Computed values

| Compound | Symmetry | Theory | Volume per atom [Å³/atom] |
|---|---|---|---|
| Al2 Cd1 Te4 | P-42m | r²SCAN | 32.9 |